First-principles data

1. La3Pt2Si4 (space group C2/m): rSCAN electronic density of states near the Fermi level (within about 0.4 eV) 0.543 states/eV per atom
2. Cs2IrF6 (space group Fm-3m), neutral F interstitial, 36-atom cell: r²SCAN+D3(BJ) electronic density of states near the Fermi level (within about 0.4 eV) 0.377 states/eV per atom, spin polarisation of the electronic states near the Fermi level -77.31 %, total spin magnetic moment of the cell 5 Bohr magnetons, maximum local spin moment 0.690 Bohr magnetons
3. ordered HfS0.25SeTe0.75 (space group P1), neutral hafnium vacancy (V_{Hf}) (next to 2 S and 4 Se), 24-atom simulation cell: r²SCAN+D3(BJ) (remark: doubtful: the cell, or its vacuum, may be too small for this result) electronic density of states near the Fermi level (within about 0.4 eV) 0.346 states/eV per atom
4. Ti7VC4 (space group R3m): HSE06 electronic density of states near the Fermi level (within about 0.4 eV) 0.398 states/eV per atom, isotropic shear modulus μ (Hill approximation) 74.96 GPa, Young's modulus E in the Hill approximation 194.5 GPa, C11 312.0 GPa, C12 104.8 GPa, C13 70.78 GPa